| compound | space group | case | theory | remark | result |
|---|---|---|---|---|---|
| tetragonal Cu5Pt | P4/mmm, #123 | - | PBEsol | - | density 11.80 g/cm³; mean distance to the nearest neighbour 2.504 Å; lattice constant a 2.689 Å; lattice constant c 9.977 Å; mean distance from the Pt site to its 12 nearest neighbours 2.641 Å |
| orthorhombic O4SiTi | Cmmm, #65 | at 15 GPa | r2SCAN | - | lattice constant a 6.108 Å; lattice constant b 6.165 Å; lattice constant c 2.756 Å; density 4.479 g/cm³; mean distance to the nearest neighbour 1.789 Å; shortest distance from Si to its first shell of neighbours 1.757 Å |
| orthorhombic CaMgO2 | Pmmn, #59 | +2.4% biaxial strain in the (001) plane, other dimensions held | BLYP | - | energy relative to the unstrained cell 11.50 meV/atom; mean in-plane stress, positive in tension 6.302 GPa |
| cubic MgSnTe | F-43m, #216 | on the lattice of MgPtTe | HSE06 | - | density of states within about 0.2 eV of the Fermi level 0.514 states/eV per atom; mean Fermi velocity 7.842 10⁵ m/s |
| ZnCdSn2P2As2 | C2 | - | HSE06 | - | formation energy -0.22 eV/atom |
| tetragonal Ba2Mg2OP2 | I4/mmm, #139 | - | HSE06 | - | formation energy -1.51 eV/atom |
| Ta3TiV2C6 | P3m1 | - | PBEsol | - | bulk modulus 320 GPa |
| hexagonal ordered NbSe0.75S0.25 | P-6m2, #187 | at 15 GPa | r2SCAN | doubtful: the average over energy may be far from the value at the Fermi level itself, and can even change the other way | density of states within about 0.2 eV of the Fermi level 0.473 states/eV per atom |
| VMoSi3Ge | Cm | +3% biaxial strain in the (100) plane | r²SCAN+SOC | - | volume 14.1 Å³/atom |
| rhombohedral Ga3InPSb3 | R3m, #160 | - | r2SCAN | - | volume 28.0 Å³/atom |
| monoclinic MoNbW4 | C2/m, #12 | -3% uniaxial strain along [010] | PBEsol | - | lowest optical phonon at the zone centre (negative if imaginary) 141.3 cm⁻¹ |
| tetragonal CoRuScZr | P4mm, #99 | - | BEEF-vdW | - | calculated band gap 0.00 eV |
| trigonal AlCo2Ge2 | P-3m1, #164 | - | HSE06 | without LO-TO splitting | highest zone-center phonon frequency 358 cm-1 |
| rhombohedral CaO6Sc2Zr | R3, #146 | - | MACE-MPA-0+D3(BJ) (machine-learned potential) | - | elastic constant C44 68.28 GPa; Poisson's ratio (Hill average) 0.298; longitudinal speed of sound in a polycrystal 7.601 km/s; transverse speed of sound in a polycrystal 4.076 km/s; elastic Debye temperature 582.0 K |
| tetragonal LaLi4Rh2 | I4/mmm, #139 | - | MACE-MPA-0 (machine-learned potential) | - | volume 16.6 Å³/atom |
| Pt4Cu | I4/mmm | - | PBEsol | - | formation energy -0.04 eV/atom |
| cubic Mn3Pt | Pm-3m, #221 | +1% biaxial strain in the (110) plane | WC | - | net magnetic moment 0.49 μB/atom |
| Ga3AlP2Sb2 | Cmm2 | - | r2SCAN | - | formation energy -0.33 eV/atom |
| WVCSi | Pmm2 | - | r²SCAN+SOC | - | density of states within about 0.2 eV of the Fermi level 0.537 states/eV per atom; mean Fermi velocity 2.819 10⁵ m/s |
| Hf2InC | R-3m | - | r²SCAN+rVV10 | - | density of states within about 0.2 eV of the Fermi level 0.211 states/eV per atom; mean Fermi velocity 6.990 10⁵ m/s |
| Na2PdPtP2S8 | Fmmm | - | MACE-MPA-0 (machine-learned potential) | - | formation energy -0.56 eV/atom |
| trigonal C4SiTaV2 | P3m1, #156 | - | r2SCAN | - | density 6.339 g/cm³; mean distance to the nearest neighbour 1.947 Å; lattice constant a 3.188 Å; lattice constant c 10.68 Å; mean distance from the Ta site to its 4 nearest neighbours 2.061 Å |
| orthorhombic AgNi2Sn | Cmcm, #63 | - | MACE-MPA-0 (machine-learned potential) | - | shear modulus (Hill average) 36.44 GPa; Young's modulus (Hill average) 99.09 GPa; Poisson's ratio (Hill average) 0.360; longitudinal speed of sound in a polycrystal 4.160 km/s; transverse speed of sound in a polycrystal 1.947 km/s; elastic Debye temperature 265.4 K |
| rhombohedral AlAs7Ga7P | R3m, #160 | - | PBEsol | - | transverse speed of sound in a polycrystal 2.968 km/s; elastic Debye temperature 348.0 K |